{"formula": "PdCu7", "sg": "Pmm2, no. 25", "xc": "GFN1-xTB (tight binding)", "bulk modulus [GPa]": 83}